Simulation summary

According to HSE06 hybrid DFT, Bi on Al's site in α-Al2O3 (R-3c) (charge -1, spin 1/2, about C3 symmetry, nucleus: Bi with 3 O at 2.14 Å, part of the defect and with the most spin) (remark: the isotropic part lacks core polarization) has a ²⁰⁹Bi hyperfine tensor eigenvalue smallest in magnitude of 685 MHz, a ²⁰⁹Bi hyperfine tensor eigenvalue middle in magnitude of -2179 MHz and a principal hyperfine constant A of ²⁰⁹Bi with the greatest absolute value of -2179 MHz.
At the HSE06 hybrid DFT level, Au on Si's site next to Bi on Si's site in diamond cubic Si (Fd-3m) (charge -1, spin 1/2, about C1 symmetry, nucleus: Bi with 3 Si at 2.62 Å and 1 Au at 2.78 Å, part of the defect, 3.81 Å from the atom with the most spin) (remark: the isotropic part lacks core polarization) shows a ²⁰⁹Bi hyperfine tensor eigenvalue smallest in magnitude of -160 MHz, a ²⁰⁹Bi hyperfine tensor eigenvalue middle in magnitude of -161 MHz and a principal hyperfine constant A of ²⁰⁹Bi with the greatest absolute value of -165 MHz.